{"formula": "β-Ga2O3", "sg": "C2/m", "case": "As on Ga's site, octahedral Ga site, neutral, 1e20 defects/cm³", "xc": "r2SCAN + T-matrix and Boltzmann transport", "remark": "this method missed its lab check", "mean rate of pure mass-difference scattering of phonons by defects at 1.5 THz [ns⁻¹]": 0.0025, "mean rate of pure mass-difference scattering of phonons by defects at 2 THz [ns⁻¹]": 0.0095, "mean rate of pure mass-difference scattering of phonons by defects at 3 THz [ns⁻¹]": 0.054, "mean rate of pure mass-difference scattering of phonons by defects at 4 THz [ns⁻¹]": 0.44, "mean rate of pure mass-difference scattering of phonons by defects at 6 THz [ns⁻¹]": 0.47}
{"formula": "single-layer MoSe2 stacked on polar single-layer Ga2Se3 with the α-In2Se3 structure", "case": "2×2 MoSe2 on the octahedral side of a √3×√3 polar layer strained to match, 30° twist, P away from MoSe2", "xc": "optB86b-vdW", "remark": "not checked against measurements", "energy per unit area required to separate the layers [meV/Å²]": 19.32, "interlayer spacing d (between the facing atomic planes) [angstrom]": 3.400, "out-of-plane electrostatic potential difference Δφ, vacuum above minus below [V]": -1.049}